Calculated properties

LaTa4O12 in Im-3m, cubic was studied in r2SCAN (remark: the magnetic order is undecided), where its magnetization M equals 0.06 μB/atom.

K3Pd2O4 in Cmcm, orthorhombic was studied in r2SCAN (remark: the magnetic order is undecided), where its magnetization M equals 0.11 μB/atom.

Within r2SCAN+U, Ni11V6O26 in P-1, triclinic (remark: the magnetic order is undecided) is found to have a magnetization M of 0.05 μB/atom.

Within r2SCAN, Sr2Zn3O5 in Immm, orthorhombic is found to have a magnetization M of 0.00 μB/atom.

Within r2SCAN+rVV10, Mg5SeS4 in R-3m, rhombohedral is found to have a magnetization M of 0.00 μB/atom.

Within r2SCAN+rVV10, Cu2GeSe4 in I-42m, tetragonal is found to have a magnetization M of 0.00 μB/atom.

Within r2SCAN0, Sc3Al5O12 in Ia-3d, cubic is found to have a magnetization M of 0.00 μB/atom.

Cu2Al2TeSe3 in C2, monoclinic was studied in r2SCANh, where its magnetization M equals 0.00 μB/atom.

Within HSE06, CuCdAlTe3 in C222, orthorhombic is found to have a magnetization M of 0.00 μB/atom.

Cu2ZnGeTeS3 in Cm, monoclinic was studied in HSE06, where its magnetization M equals 0.00 μB/atom.

Hf5Al2C3 in R-3m, rhombohedral was studied in r2SCAN, where its magnetization M equals 0.00 μB/atom.

Ba2HfO4 in I4/mmm, tetragonal was studied in r2SCAN+rVV10, where its magnetization M equals 0.00 μB/atom.

MgSb3O6 in R-3, rhombohedral was studied in r2SCAN+rVV10, where its magnetization M equals 0.00 μB/atom.

Ta5Se2 in I4/mmm, tetragonal was studied in rev-vdW-DF2, where its magnetization M equals 0.00 μB/atom.

Within rev-vdW-DF2, Zr3Te2S4 in P3m1 is found to have a magnetization M of 0.00 μB/atom.

Sr3CaSi8 in R32, rhombohedral was studied in r2SCAN, where its magnetization M equals 0.00 μB/atom.

Within r2SCAN+rVV10, ZnAlAsS in R3m, rhombohedral is found to have a magnetization M of 0.00 μB/atom.

Within rev-vdW-DF2, La2SBr2 in R-3m is found to have a magnetization M of 0.00 μB/atom.

NaBaLaWO6 in Pnnn, orthorhombic was studied in r2SCAN, where its magnetization M equals 0.00 μB/atom.

Ti4O in Pmmm was studied in r2SCAN, where its magnetization M equals 0.00 μB/atom.

Within rev-vdW-DF2, InS in P63/mmc is found to have a magnetization M of 0.00 μB/atom.

Gd2PdP2 in P63/mmc, hexagonal was studied in r2SCAN (remark: the magnetic order is undecided), where its magnetization M equals 2.84 μB/atom.

ZnInAlO4 in Cmcm, orthorhombic was studied in r2SCANh, where its magnetization M equals 0.00 μB/atom.

Within r2SCAN+rVV10, Hg2CdTe2S in Cmc21, orthorhombic is found to have a magnetization M of 0.00 μB/atom.